Computed values

Crystal & Space group & System & Functional & Remark & Result \\
\hline
organosilicate glass (SiCOH) with CH3/Si = 2/3 (Si$_{27}$C$_{18}$O$_{45}$H$_{54}$ model) & - & one Xe atom, at one cell's lowest site, centred 2.93 Å from the nearest atom of the undisturbed glass, closest contact Xe to H 3.07 Å, at rest & r²SCAN+rVV10 & the glass is a bond-switching model & Xe Bader charge 0.03 e; max. glass-atom displacement 1.83 Å; strain energy of the glass network 0.04 eV \\
the gas-phase dissociative ionization e⁻ + Mo(NH2)4 → Mo(NH2)3⁺ + NH2 + 2 e⁻ & - & - & ωB97M-V//ωB97X-D3(BJ) & not checked against measurements & E$_{th}$ (thermochemical, 0 K) 9.75 eV \\
Σ5 (210)[001] symmetric tilt grain boundary in bcc Nb & - & - & r2SCAN & - & shortest Nb-Nb contact 2.58 Å \\
iron–xenon neutral-atom pair in isolation & - & lowest electronic state found, head-on collision, by centre-of-mass energy & scalar-relativistic ωB97M-V & not checked against measurements & classical turning point at 1000 eV 0.623 Å; classical turning point at 3000 eV 0.4475 Å \\
tetragonal P4mm BaTiO$_3$(001) ferroelectric capacitor with Ag(001) electrodes under short-circuit boundary conditions & - & 17 cation planes thick, ending in BaO, fcc Ag strained to fit the film, abrupt single-domain model & r²SCAN+rVV10 & not checked against measurements & out-of-plane zero-field polarization of the structure at the film center 23.2 μC/cm2; out-of-plane lattice strain in the center of the film relative to bulk under the same in-plane strain -0.9 %; avg. out-of-plane polar cation–anion offset (bulk) 0.14 Å \\
gas-phase dissociative electron attachment e⁻ + CF2=CFCH=CH2 → CH2CHCCF2 + F⁻ & - & parent molecule: 1,1,2-trifluoro-1,3-butadiene & r²SCAN-D4//ωB97X-D3(BJ) & not checked against measurements & E$_{th}$ (thermochemical, 0 K) 1.37 eV \\
InGaZnO4 & P2/m & Hf on In's site next to a vacancy of Ga, Ga and Zn ordered in rows, charge -1, spin 1/2, on the In site with 6 O at a mean 2.19 Å, about C1 symmetry, nucleus: O with 2 Ga at 1.89 to 1.91 Å and 1 Zn at 2.00 Å, 2.59 Å from the atom with the most spin & HSE06 & - & ¹⁷O isotropic hyperfine coupling constant -7.24 MHz; ¹⁷O axial hyperfine parameter b with A∥ = a + 2b -6.91 MHz; ¹⁷O quadrupole coupling constant 4.99 MHz; EFG asymmetry parameter η 0.55; Voronoi atomic spin population ρ 0.035 electrons; integrated s spin density inside the atomic PAW sphere 0.001 electrons \\
single Sn-for-Nb substitution 0.7 Å under the terminating Si plane of NbSi$_2$(10-12) & - & Sn relaxes off the site & rev-vdW-DF2 & - & vertical position of Sn above the clean surface's outermost atoms 0.32 Å; Sn off-centering distance 1.27 Å; nearest-neighbor Sn–Si distance 2.95 Å; nearest-neighbor Sn–Nb distance 3.08 Å; Sn Bader charge 0.32 e; maximum host-atom displacement 1.19 Å \\
aqueous cleavage of the Ti-N bond of Ti(OOH)(OH)2-NHTi(OH)3 (a cluster model of titanium nitride in peroxide) by OH⁻ & - & 3 further explicit waters, etchant at 1 mol/L, hydrolysis & r²SCAN-D4/SMD//B3LYP-D4 & this method missed its lab check; includes the metal's uptake of water; the metal may hold too few waters; forms with a further bridge, which can be much lower, were left out & Gibbs free energy of the reactant complex relative to the separated reactants at 25 °C -30.0 kJ mol⁻¹; transition-state Gibbs energy with respect to the separated reactants (Ti–N scission, 25 °C) -27.4 kJ mol⁻¹; Gibbs free energy of the product complex relative to the separated reactants at 25 °C -137.7 kJ mol⁻¹ \\
fluorite-type cobalt disilicide & No. 225 & migration of the Al$_{Co}$–V$_{Co}$ pair, path: the lowest for long-range travel & RPBE & a rival form or path lies close; not checked against measurements & ΔP$_{min}$, lowest principal value of the transition-state elastic dipole tensor less the orientational average of the ground-state one (P > 0 for expansion) 1.9 eV; second-largest eigenvalue of the migration dipole tensor P$_{sad}$ − ⟨P$_{gs}$⟩, ground state averaged over its orientations, positive sign for dilation 5.7 eV; ΔP$_{max}$, largest principal elastic dipole of the transition state after subtracting the orientation-averaged ground-state dipole (positive for dilatation of the crystal) 8.6 eV \\
beta-silicon nitride & - & Ge atom occupying a N lattice site (Ge$_{N}$), on the N site with 3 Si neighbours at a mean 1.73 Å, net spin 1 μB at charge +2 and 0 μB at charge +1 & DD-r²SCAN & one charge is never the lowest (negative U) & ε(2+/+) − E$_v$ 0.78 eV; E$_c$ − ε(2+/+) 6.17 eV \\
gas-phase dipolar dissociation e⁻ + CuI → Cu⁺ + I⁻ + e⁻ & - & - & r²SCAN-D4//ωB97X-D3(BJ) & not checked against measurements & E$_{th}$ (thermochemical, 0 K) 8.11 eV \\
4H-SiC & P63mc & P on Si's site next to interstitial F, in its lowest form at each charge & r2SCAN & the pair may not be bound; its two charges lie on unlike sites or axes; not checked against measurements & ε(2+/0) − E$_v$ 0.12 eV; pressure coefficient of ε(+2/0) − E$_V$ -5 meV/GPa; pressure coefficient of E$_C$ − ε(+2/0) 7 meV/GPa \\
H-capped (001) face of silicon with 2×1 periodicity & - & loss peak (mostly the Ge-H stretch of GeH bonded to Ge and two Si) in the infrared difference spectrum (after less before, reacting groups only, field normal to the surface, 20 cm-1 line width) of the step BH3(g) + H* → BH2* + H2(g) (at a surface Ge atom next to Ge), 2.4 nm² cell & r²SCAN+rVV10 & not checked against measurements; this method's intensities are noisy on Si and Ge, and weak ones by twofold or more; the product may have lower forms & IR intensity loss per cell (equivalent single line of the same peak height) 52 km/mol \\
amorphous In-Ga-Zn oxide (In:Ga:Zn = 2:3:1) & - & O atom (bonded to 2 Ga and 1 Zn; 2.72 Å from the defect) at an O vacancy holding two H (charge 0; as two H on metals; the missing O was bonded to 1 In and 2 Ga; nearest metals Ga at 1.8 Å, In at 2.1 Å, Ga at 2.5 Å, Zn at 3.3 Å and Ga at 3.4 Å) & r2SCAN & not checked against measurements; a learned potential made the glass; with the core hole its sign may differ & O 1s XPS binding energy shift (initial-state approximation) referenced to the mean of all O sites in the defect-free film -0.32 eV; initial-state ΔBE(O 1s) vs. the same atom without the defect 0.23 eV \\
adsorbed Ta(CH$_3$O)(NH$_3$) species on the N-terminated (10-11) facet of ε-phase TaN & - & - & r²SCAN+rVV10//rev-vdW-DF2 & the same calculation in rev-vdW-DF2 missed its lab check & formation energy w.r.t. Ta(s) + CH$_4$(g) + H$_2$O(g) + NH$_3$(g) + H$_2$(g) -1.36 eV \\
zinc blende aluminum arsenide & No. 216 & Sb atom occupying an Al lattice site (Sb$_{Al}$), charge +2, no free-carrier scattering, 1e20 defects/cm³ & PBEsol (partly with r²SCAN force constants) + T-matrix and Boltzmann transport & the same calculation in r2SCAN missed its lab check on dopants that give free carriers; the defect's scattering is probably a little low; from a small supercell, whose images affect the defect strongly & mean phonon-defect scattering rate τ⁻¹ at a frequency of 0.5 THz 0.040 ns⁻¹; mean phonon-defect scattering rate τ⁻¹ at a frequency of 1 THz 1.0 ns⁻¹; mean phonon-defect scattering rate τ⁻¹ at a frequency of 1.5 THz 11 ns⁻¹; mean phonon-defect scattering rate τ⁻¹ at a frequency of 2 THz 88 ns⁻¹; mean phonon-defect scattering rate τ⁻¹ at a frequency of 3 THz 63 ns⁻¹; mean phonon-defect scattering rate τ⁻¹ at a frequency of 4 THz 39 ns⁻¹ \\
YAl$_3$N$_4$ & No. 8 & Si atom occupying an Y lattice site (Si$_{Y}$), an ordered alloy & HSE06 & this method missed its lab check & most positive thermodynamically stable charge state 1 e; lowest thermodynamically stable charge state 0.00 e \\
Cu(311) surface vacancy (fcc) & - & ideal cut & RPBE & the same calculation in r2SCAN missed its lab check on pure metals' adatoms & migration energy along [0-11] 0.49 eV; activation energy Q for diffusion in the [0-11] direction, including formation and migration 0.72 eV; migration barrier across [0-11] 0.79 eV; activation energy for diffusion perpendicular to [0-11] (sum of formation and migration energies) 1.02 eV \\
the aqueous equilibrium [TiO(OH)4]²⁻ + C6H6O2 ⇌ [TiO(C6H4O2)(OH)2]²⁻ + 2 H2O & - & ligand, in any protonation state: catecholate & LC-ωPBE-D3(BJ)/SMD//B3LYP-D4 with no outer waters & not checked against measurements, and ωB97M-V/SMD's mean absolute error on binding constants is 8.1 log units & base-10 logarithm of the equilibrium constant at 25 °C 12.9 \\
substitutional nickel impurity on a host site 0.8 Å below the stepped (10-15) face of ruthenium & - & - & r²SCAN+rVV10 on rescaled rev-vdW-DF2 geometries & the same calculation in rev-vdW-DF2 missed its lab check on pure metals & substitutional formation energy referenced to ferromagnetic solid Ni and to solid Ru 0.12 eV; segregation energy ΔE$_{seg}$ referenced to a like site 3.9 Å beneath the surface (negative values favour this site) -0.31 eV \\
chlorine–selenium neutral-atom pair in isolation & - & lowest electronic state found, relative to the separate atoms & scalar-relativistic MP2 & not checked against measurements & interaction energy at a separation of 0.9 Å 157.5 eV; interaction energy at a separation of 1 Å 104.2 eV; interaction energy at a separation of 1.1 Å 67.53 eV; interaction energy at a separation of 1.2 Å 42.53 eV; interaction energy at a separation of 1.3 Å 25.84 eV; interaction energy at a separation of 1.4 Å 14.89 eV \\
ordered Hf$_{0.5}$Zr$_{0.5}$O$_2$ & No. 2 & Pb atom occupying a Zr lattice site (Pb$_{Zr}$), an ordered alloy & r2SCAN & - & shortest Pb–O bond length, q = 0 2.11 Å; distance of the Pb atom from the lattice site, charge 0 0.05 Å; shortest Pb–O bond length, q = -2 2.25 Å; distance of the Pb atom from the lattice site, charge -2 0.12 Å \\
the gas-phase reaction Cu(Me-amd)2 + H2O → Cu(OH)(Me-amd) + HMe-amd & - & Me-amd: N,N'-dimethylacetamidinato & ωB97M-V//PBE0-D3(BJ) & not checked against measurements; the saddle lies below the separated products; the reactants first form a complex; the barrier from the reactants' complex may be much higher & apparent enthalpy barrier of the single step at 298 K, relative to infinitely separated reactants -5.0 kJ mol⁻¹; one-step Gibbs activation energy at 298 K and 1 bar with respect to the free reactants 43 kJ mol⁻¹; one-step Gibbs activation energy at 500 K and 1 bar with respect to the free reactants 75 kJ mol⁻¹; one-step Gibbs activation energy at 700 K and 1 bar with respect to the free reactants 107 kJ mol⁻¹ \\